Crystal & Space group & System & Theory & Heat-carrier mean free path (median) [nm] & Median group velocity vg of the heat carriers [km/s] & Median lifetime of heat-carrying phonons [ps] \\
\hline
double perovskite Sr₂CoUO₆ & - & temperature: 600 K & r2SCAN+U & 8.5 & 2.7 & 2.9 \\
ordered Hg₀.₂₅Zn₀.₇₅S & Pmn2₁, orthorhombic & temperature: 300 K & r2SCAN meta-GGA & 160 & 2.0 & 51 \\